Calculated properties

## Al2NP (Cm), (010) surface, 5.2 Å film
GGA-PBEsol results
VBM depth below vacuum: 5.38 eV

## scandium gallium nitride (ScGaN$_2$) (C2/m), (010) surface, slab thickness = 7.7 Å
HSE12s results
remark: doubtful: the cell's symmetry or starting geometry may have kept it from a lower structure
calculated band-gap energy: 1.42 eV